Sr(ClO3)2 (Fdd2): theory against experiment

Density
- calculated, r2SCAN: 3.11 g/cm³
- calculated, r²SCAN+rVV10: 3.13 g/cm³
- measured: 3.152 g/cm³ (293 K)
- measured: 3.15 g/cm³ (orthorhombic, single crystal)

Formation energy
- calculated, r²SCAN+rVV10: -0.926 eV/atom
- calculated, r2SCAN: -0.855 eV/atom
- measured: -766 kJ/mol, or -0.882 eV/atom (formation enthalpy, single crystal, 298 K)
- measured: -744 kJ/mol, or -0.857 eV/atom (formation enthalpy, orthorhombic)